DFT results

Crystal; Case; Theory; Remark; Result
indium zinc oxide (amorphous, 1 In per 5 Zn); "In atom (neighbours O at 2.07, 2.08, 2.10 and 2.26 Å; nearest metal Zn at 2.98 Å; 2.16 Å from the defect) at an O vacancy (charge +1; the missing O was bonded to 3 In; nearest metals In at 1.9 Å, In at 2.2 Å, In at 2.9 Å, Zn at 3.1 Å and Zn at 3.2 Å)"; r2SCAN; "a learned potential made the glass; it may ionize in a larger cell; this form is never the stable one in HSE06"; "local s spin magnetization inside the PAW sphere 0.033 electrons; p-orbital spin population in the atom's PAW sphere 0.037 electrons; on-site d spin population (PAW sphere) 0.012 electrons"
a-In–Ga–Zn–O with cation ratio In:Ga:Zn = 1:1:4; "Zn atom (neighbours O at 1.90, 1.93, 1.96 and 2.07 Å; nearest metal Zn at 3.05 Å; 3.33 Å from the defect) at interstitial H (charge 0; as H on metal; nearest metals Zn at 1.8 Å, Zn at 1.8 Å, Ga at 3.1 Å, In at 3.1 Å and Zn at 3.2 Å)"; r2SCAN; "a learned potential made the glass; the structure isn't a minimum in HSE06; this form is never the stable one in HSE06"; "local s spin magnetization inside the PAW sphere -0.001 electrons; p-orbital spin population in the atom's PAW sphere -0.001 electrons; on-site d spin population (PAW sphere) 0.003 electrons"
a-In–Ga–Zn–O with cation ratio In:Ga:Zn = 3:1:2; "O atom (neighbours Zn at 1.99 Å (which has 4 O), In at 2.10 Å (4 O), In at 2.13 Å (6 O), In at 2.54 Å (7 O); 3.53 Å from the defect) at an O vacancy (charge +1; the missing O was bonded to 3 In and 1 Ga; nearest metals In at 2.0 Å, In at 2.2 Å, In at 2.3 Å, Ga at 2.9 Å and Zn at 3.2 Å)"; HSE06 on r2SCAN geometries; "a learned potential made the glass; this form is never the stable one in HSE06"; "local s spin magnetization inside the PAW sphere 0.005 electrons; p-orbital spin population in the atom's PAW sphere 0.076 electrons"
amorphous In-Zn oxide (In:Zn = 1:2); "O atom (neighbours Zn at 1.94 Å (which has 4 O), Zn at 1.95 Å (4 O), Zn at 2.02 Å (4 O), In at 2.30 Å (4 O); 3.5 Å from the defect) at an O vacancy (charge +1; the missing O was bonded to 1 In and 3 Zn; nearest metals In at 2.2 Å, Zn at 2.4 Å, Zn at 2.5 Å, Zn at 2.6 Å and Zn at 3.3 Å)"; HSE06 on r2SCAN geometries; "a learned potential made the glass; the structure isn't a minimum in HSE06; it may ionize in a larger cell; this form is never the stable one in HSE06"; "local s spin magnetization inside the PAW sphere 0.008 electrons; p-orbital spin population in the atom's PAW sphere 0.062 electrons"
a-InGaZnO₄ at a low density of 4.75 g/cm³; "In atom (neighbours O at 2.05, 2.07, 2.10, 2.21 and 2.23 Å; nearest metal Ga at 2.91 Å; 3.51 Å from the defect) at interstitial H (charge 0; as H on metal; nearest metals Zn at 1.6 Å, In at 2.1 Å, Zn at 3.2 Å, In at 3.5 Å and Ga at 3.6 Å)"; r2SCAN; "a learned potential made the glass; the structure isn't a minimum in HSE06; this form is never the stable one in HSE06"; "local s spin magnetization inside the PAW sphere -0.001 electrons; p-orbital spin population in the atom's PAW sphere -0.002 electrons; on-site d spin population (PAW sphere) 0.000 electrons"
a-In–Ga–Zn–O with cation ratio In:Ga:Zn = 1:3:6; "Zn atom (neighbours O at 1.97, 2.00, 2.03 and 2.08 Å; nearest metal Ga at 3.02 Å; 4.73 Å from the defect) at an O vacancy (charge +1; the missing O was bonded to 1 Ga and 3 Zn; nearest metals Zn at 1.7 Å, Zn at 1.9 Å, Zn at 2.2 Å, Zn at 2.9 Å and Ga at 2.9 Å)"; r2SCAN; "a learned potential made the glass; this form is never the stable one in HSE06"; "local s spin magnetization inside the PAW sphere 0.002 electrons; p-orbital spin population in the atom's PAW sphere 0.001 electrons; on-site d spin population (PAW sphere) 0.001 electrons"
gallium zinc oxide (amorphous, 2 Ga per 1 Zn); "H atom (neighbours Ga at 1.71 Å (which has 3 O), Ga at 1.72 Å (4 O); nearest O at 2.50 and 2.54 Å) at an O vacancy holding one H (charge 0; as H on metal; the missing O was bonded to 3 Ga; nearest metals Ga at 1.7 Å, Ga at 1.9 Å, Ga at 2.2 Å, Zn at 3.1 Å and Ga at 3.1 Å)"; HSE06 on r2SCAN geometries; "a learned potential made the glass; this form is never the stable one in HSE06"; local s spin magnetization inside the PAW sphere 0.035 electrons
a-In–Ga–Zn–O with cation ratio In:Ga:Zn = 1:4:1; "In atom (neighbours O at 2.03, 2.05, 2.08, 2.34 and 2.42 Å; nearest metal Ga at 3.02 Å; 4.96 Å from the defect) at an O vacancy (charge +1; the missing O was bonded to 1 Ga and 2 Zn; nearest metals Ga at 1.8 Å, Zn at 2.0 Å, Zn at 2.3 Å, Ga at 3.2 Å and Ga at 3.5 Å)"; r2SCAN; "a learned potential made the glass; this form is never the stable one in HSE06"; "local s spin magnetization inside the PAW sphere 0.005 electrons; p-orbital spin population in the atom's PAW sphere 0.003 electrons; on-site d spin population (PAW sphere) 0.001 electrons"